DFT results

HSE run on W on Si's site near the interface of SiO2 on Si3N4, 1.2 Å into the amorphous SiO2 from interface 2, at a site bonded to 1 N + 3 O (remark: one site in one model; one charge is only metastable; this method missed its lab check) finished: (+2/+1) charge transition level above the VBM of amorphous Si3N4 = -0.36 eV, (+2/+1) charge transition level below the CBM of amorphous Si3N4 = 4.80 eV, (+2/+1) charge transition level above the VBM of amorphous SiO2 = 1.98 eV, (+2/+1) charge transition level below the CBM of amorphous SiO2 = 5.49 eV